{"formula": "a-Hf0.5Zr0.5O2/a-SiO2 stack", "case": "Zr atom (bonded to 5 O at 1.97 to 2.81 Å; 3.9 Å from the defect's centre; 2.3 Å into the amorphous Hf0.5Zr0.5O2 from the interface) at an O vacancy (charge -2; 5.6 Å into the amorphous Hf0.5Zr0.5O2 from the interface) in a stack", "xc": "HSE06 ΔSCF", "remark": "atoms' shifts narrowly missed their lab check; one small model of the interface; includes a wider rearrangement of the stack", "Zr 3d BE shift vs. the same atom without the defect [eV]": -2.19}